DFT results

formula  space group  system  method  remark  result
Mg<sub>3</sub>Zn<sub>3</sub>S<sub>2</sub>Te<sub>4</sub>  Cm, monoclinic  neutral vacancy on the S sublattice (V<sub>S</sub>) (next to 1 Mg and 3 Zn), supercell size: 36 atoms, reference: pure elements  r2SCAN+rVV10+SOC  doubtful: it includes the strain energy of another functional's geometry  formation energy 4.1 eV
Ca<sub>5</sub>PdAg<sub>4</sub>  P4/mmm, tetragonal  -  r2SCAN  -  volume 24 Å³/atom
NpB<sub>12</sub> (neptunium dodecaboride)  Fm-3m, cubic  (001) facet, film thickness 11.1 Å  r2SCAN  -  work function 5.0 eV
beta-beryllia  -  Rh incorporated on the Be sublattice (Rh<sub>Be</sub>), site fraction 1/16  WC  doubtful: it includes the strain energy of another functional's geometry  substitution energy 8.9 eV
CdZn<sub>6</sub>O<sub>7</sub>  C2, monoclinic  N incorporated on the O sublattice (N<sub>O</sub>) (site 1 of 4), 7.14% N doping  r2SCAN  -  net spin moment of the cell 1 μB; largest spin moment on one atom 0.544 μB
BaCuZn<sub>2</sub>(11-20) surface  R3m, rhombohedral  film thickness 8.6 Å  PBEsol  -  work function 3.0 eV
Zr<sub>3</sub>Se  -  (110) thin film, slab thickness of about 8 Å  PBEsol  -  lattice constant a 5.333 Å; lattice constant b 15.50 Å; mean distance to the nearest neighbour 2.737 Å; height between the outermost atoms 5.808 Å
kotulskite (palladium monotelluride)  P6<sub>3</sub>/mmc, hexagonal  Ru incorporated on the Pd sublattice (Ru<sub>Pd</sub>), site fraction 1/16  vdW-DF-C09  -  density of states within about 0.4 eV of the Fermi level 0.567 states/eV per atom